Computed values

Compound; Space group; System; Theory; E_surf [J/m2]
Ag6SnF12 (0001) surface; R-3; -; r²SCAN; 0.2
Mn4CuZnGa2 (01-18) surface; R-3m; -; r²SCAN; 1.3
triclinic nickel metavanadate (010) surface; -; -; r²SCAN+U; 0.5
MgScZrN3 (01-18) surface; R3m; -; r²SCAN; 1.5
ordered Cs0.5Rb0.5K2P (10-11) surface; R-3m; -; r²SCAN; 0.3
ScW2Re2C4 (01-14) surface; P-3m1; -; r²SCAN; 2.8
V2MnCo3 (0001) surface; P-3m1; -; r²SCAN+rVV10; 2.9
AlBN2 (103) surface; I-42d; -; r²SCAN; 2.4
MoRe4C3 (10-14) surface; P-6m2; -; r²SCAN; 3.9
PrB2O4Cl (010) surface; P21; -; r²SCAN+rVV10; 0.3
hexagonal manganese antimonide (20-21) surface; -; -; r²SCAN; 0.8
LiGa4PbAs3; P-43m; (100) surface; r²SCAN; 0.5